Simulation summary

Compound  Space group  Method  Remark  Result
In3 Pt2 Sc3  P-62m  DFT (r2SCAN)  -  Sc-site Vzz 3.92 ×10²¹ V/m²; ηQ(Sc) 0.36; unsigned quadrupole coupling constant (QCC) of Sc 20.9 MHz; highest zero-field quadrupole resonance frequency of the Sc nuclei 4.41 MHz; In-site Vzz -9.67 ×10²¹ V/m²; ηQ(In) 0.61
Co1 Ti1 Zr1  P4/nmm  DFT (r2SCAN)  metallic, and in good metals electrons carry most of the heat  B/G 3.30; longitudinal sound velocity vL 5.52 km s⁻¹; S-wave velocity VS 2.57 km s⁻¹; average acoustic velocity 2.89 km s⁻¹; Debye temperature (ΘD) 336 K; minimum lattice thermal conductivity 0.90 W/mK